Simulation summary

formula & system & theory & remark & result \\
\hline
a-InGaO (In:Ga = 2:1) & O atom (bonded to 4 In; 3.61 Å from the defect) at an O vacancy holding one H (charge -1; as H on metal; the missing O was bonded to 1 In and 2 Ga; nearest metals In at 1.5 Å, Ga at 2.1 Å, Ga at 2.1 Å, In at 3.2 Å and Ga at 3.4 Å) & LAK on r²SCAN geometries & such values missed their lab check; a learned potential made the glass; the structure isn't a minimum in HSE06; it may ionize in a larger cell; metals trap two of the electrons, and in HSE06 such forms are almost never as stable as charge +1 & C_Q(¹⁷O) 1.33 MHz \\
amorphous In-Zn oxide (In:Zn = 1:1) & O atom (bonded to 2 In and 2 Zn; 3.53 Å from the defect) at an O vacancy with one H 3.6 Å away (charge -1; as H on metal; the missing O was bonded to 1 In and 3 Zn; the metals nearest to the vacant site are In at 2.0 Å, Zn at 2.1 Å, In at 2.4 Å, In at 2.6 Å and Zn at 3.1 Å) & LAK on r²SCAN geometries & such values missed their lab check; a learned potential made the glass; it may ionize in a larger cell; metals trap two of the electrons, and in HSE06 such forms are almost never as stable as charge +1 & C_Q(¹⁷O) 2.05 MHz \\
a-GaZnO (Ga:Zn = 2:1) & O atom (bonded to 2 Ga and 1 Zn; 3.51 Å from the defect) at interstitial H (charge +1; as a hydroxyl; nearest metals Ga at 2.4 Å, Zn at 2.5 Å, Zn at 2.6 Å, Ga at 2.8 Å and Ga at 3.1 Å) & HSE06 on r²SCAN geometries & such values missed their lab check; a learned potential made the glass & C_Q(¹⁷O) 5.22 MHz \\
amorphous In-Ga-Zn oxide (In:Ga:Zn = 1:3:6) & O atom (bonded to 2 Ga and 1 Zn; 3.69 Å from the defect) at an O vacancy holding one H (charge +1; as H on metal; the missing O was bonded to 1 Ga and 3 Zn; nearest metals Ga at 1.7 Å, Zn at 2.0 Å, Zn at 2.1 Å, Zn at 2.6 Å and Zn at 3.4 Å) & HSE06 on r²SCAN geometries & such values missed their lab check; a learned potential made the glass & C_Q(¹⁷O) 6.30 MHz \\
amorphous Ga2O3 (a-Ga2O3) & O atom (bonded to 3 Ga; to 4 Ga without the defect; 3.92 Å from the defect) at interstitial H (charge -1; as H on metal; nearest metals Ga at 1.6 Å, Ga at 1.9 Å, Ga at 2.9 Å, Ga at 3.0 Å and Ga at 3.4 Å) & LAK on r²SCAN geometries & such values missed their lab check; a learned potential made the glass; usually not the lowest form at this charge; includes a lasting rearrangement of the glass; the sign means little, as η is near 1 & C_Q(¹⁷O) 3.59 MHz \\
amorphous In-Ga oxide (In:Ga = 1:5) & O atom (bonded to 3 Ga; 2.33 Å from the defect) at an O vacancy holding one H (charge -1; as H on metal; the missing O was bonded to 4 Ga; nearest metals Ga at 1.4 Å, Ga at 1.8 Å, Ga at 2.3 Å, Ga at 2.5 Å and Ga at 3.3 Å) & DFT-r2SCAN & such values missed their lab check; a learned potential made the glass; it may ionize in a larger cell; metals trap two of the electrons, and in HSE06 such forms are almost never as stable as charge +1; the sign means little, as η is near 1 & C_Q(¹⁷O) -5.47 MHz; quadrupole asymmetry parameter η 0.95 \\
a-InGaO (In:Ga = 1:1) & O atom (bonded to 2 In and 1 Ga at 1.80 to 2.24 Å), quenched sample no. 7, free of defects & r²SCAN with semicore states & such values missed their lab check; a learned potential made the glass & C_Q(¹⁷O) 4.75 MHz \\
a-In–Ga–Zn–O with cation ratio In:Ga:Zn = 10:1:1 & O atom (of a hydroxyl; neighbours In at 2.25 Å (which has 6 O), In at 2.27 Å (6 O), In at 2.28 Å (6 O); H at 0.983 Å; 0.98 Å from the defect) at interstitial H (charge +1; as a hydroxyl; nearest metals In at 2.8 Å, In at 2.9 Å, In at 2.9 Å, In at 3.0 Å and In at 3.0 Å) & LAK on r²SCAN geometries & such values missed their lab check; a learned potential made the glass; includes a lasting rearrangement of the glass & C_Q(¹⁷O) -5.47 MHz; quadrupole asymmetry parameter η 0.16 \\
a-In–Ga–Zn–O with cation ratio In:Ga:Zn = 3:2:1 & O atom (bonded to 1 Ga and 3 Zn at 1.88 to 2.05 Å), quenched sample no. 8, free of defects & r²SCAN with semicore states & such values missed their lab check; a learned potential made the glass & C_Q(¹⁷O) -2.16 MHz \\
a-In–Ga–Zn–O with cation ratio In:Ga:Zn = 5:1:3 & O atom (bonded to 1 In, 2 Ga and 1 Zn; to 1 In and 2 Ga without the defect; 3.63 Å from the defect) at an O vacancy holding one H (charge -1; as H on metal; the missing O was bonded to 2 In and 2 Zn; nearest metals In at 1.6 Å, In at 2.0 Å, Zn at 2.1 Å, Zn at 3.2 Å and Zn at 3.5 Å) & LAK on r²SCAN geometries & such values missed their lab check; a learned potential made the glass; metals trap two of the electrons, and in HSE06 such forms are almost never as stable as charge +1; the sign means little, as η is near 1 & C_Q(¹⁷O) -3.38 MHz \\
a-In–Ga–Zn–O with cation ratio In:Ga:Zn = 1:4:1 & O atom (bonded to 3 Ga; 2.99 Å from the defect) at interstitial H (charge -1; as H on metal; nearest metals Ga at 1.6 Å, Zn at 2.7 Å, Ga at 3.1 Å, Ga at 3.2 Å and Zn at 3.3 Å) & HSE06 on r²SCAN geometries & such values missed their lab check; a learned potential made the glass; usually not the lowest form at this charge & C_Q(¹⁷O) 5.10 MHz \\
a-In–Ga–Zn–O with cation ratio In:Ga:Zn = 3:1:1 & O atom (bonded to 2 In and 2 Zn; 3.19 Å from the defect) at interstitial H (charge -1; as H on metal; nearest metals Zn at 1.6 Å, Ga at 1.8 Å, In at 3.1 Å, In at 3.3 Å and In at 3.3 Å) & LAK on r²SCAN geometries & such values missed their lab check; a learned potential made the glass; usually not the lowest form at this charge; the sign means little, as η is near 1 & C_Q(¹⁷O) 2.94 MHz \\